Computed values

Y2Ni16Al (R3m) | r2SCAN | C11: 287 GPa | C12: 122 GPa | C13: 102 GPa | C33: 320 GPa | C44: 73.0 GPa | C14: -3.3 GPa
Y2AuZn (Pm, #6) | r2SCAN | 4d orbital population per Y atom (occupied states): 2.3 | band center ε_4d − E_F of occupied Y states: -1.92 eV | 5d orbital population per Au atom (occupied states): 9.5 | band center ε_5d − E_F of occupied Au states: -5.16 eV | 3d orbital population per Zn atom (occupied states): 9.9 | band center ε_3d − E_F of occupied Zn states: -7.33 eV